r2SCAN gives rock-salt TaC in Fm-3m (-1.5% biaxial strain in the (110) plane, other dimensions held) a min. optical phonon freq. at Γ (imag. as negative) of 562.3 cm^-1.